DFT results

BiSb<sub>3</sub>O<sub>4</sub>Br<sub>4</sub> in Amm2 by the single-layer tool (HSE06, on r2SCAN+rVV10's structure) -> HSE06 band gap of the free-standing monolayer 2.64 eV